1. cubic diamond (carbon), substitutional Mn dopant, defect charge -1, concentration 1e20 cm⁻³, carrier-phonon scattering not included: HSE06 (partly with r²SCAN force constants) + T-matrix and Boltzmann transport (remark: the same calculation in r2SCAN missed its lab check on dopants that give free carriers; from a small supercell, whose images affect the defect strongly) mean defect-induced phonon scattering rate at 4 THz 1.0 ns⁻¹, mean defect-induced phonon scattering rate at 6 THz 10 ns⁻¹, mean defect-induced phonon scattering rate at 8 THz 250 ns⁻¹, mean defect-induced phonon scattering rate at 12 THz 97 ns⁻¹, mean defect-induced phonon scattering rate at 16 THz 130 ns⁻¹, mean defect-induced phonon scattering rate at 24 THz 110 ns⁻¹
2. β-silicon nitride, Pt-for-Si substitution, defect charge -4, Pt in a relaxed off-site position, scattering by free carriers excluded, 1e20 defects per cm³: HSE06 (partly with r²SCAN force constants) + T-matrix and Boltzmann transport (remark: the same calculation in r2SCAN missed its lab check on dopants that give free carriers; the defect's scattering is probably a little low; this method makes the pure crystal's conductivity far too high) mean defect-induced phonon scattering rate at 2 THz 57 ns⁻¹, mean defect-induced phonon scattering rate at 3 THz 330 ns⁻¹, mean defect-induced phonon scattering rate at 4 THz 340 ns⁻¹, mean defect-induced phonon scattering rate at 6 THz 180 ns⁻¹, mean defect-induced phonon scattering rate at 8 THz 240 ns⁻¹, mean defect-induced phonon scattering rate at 12 THz 250 ns⁻¹
3. monoclinic gallium oxide, Sn-for-Ga substitution, q = +1 defects on Ga(oct) sites at 1E20/cm³, excl. free-carrier scattering: PBEsol (partly with r²SCAN force constants) + T-matrix and Boltzmann transport (remark: the same calculation in r2SCAN missed its lab check on dopants that give free carriers; the defect's scattering is probably a little low) mean defect-induced phonon scattering rate at 1.5 THz 0.66 ns⁻¹, mean defect-induced phonon scattering rate at 2 THz 3.1 ns⁻¹, mean defect-induced phonon scattering rate at 3 THz 23 ns⁻¹, mean defect-induced phonon scattering rate at 4 THz 32 ns⁻¹, mean defect-induced phonon scattering rate at 6 THz 26 ns⁻¹
4. α-gallium nitride, K-for-Ga substitution, defect charge -2, concentration 1e20 cm⁻³, carrier-phonon scattering not included: r²SCAN + T-matrix and Boltzmann transport (remark: this method missed its lab check on dopants that give free carriers; the defect's scattering is probably a little low) mean defect-induced phonon scattering rate at 1 THz 0.34 ns⁻¹, mean defect-induced phonon scattering rate at 1.5 THz 1.8 ns⁻¹, mean defect-induced phonon scattering rate at 2 THz 7.6 ns⁻¹, mean defect-induced phonon scattering rate at 3 THz 150 ns⁻¹, mean defect-induced phonon scattering rate at 4 THz 95 ns⁻¹, mean defect-induced phonon scattering rate at 6 THz 60 ns⁻¹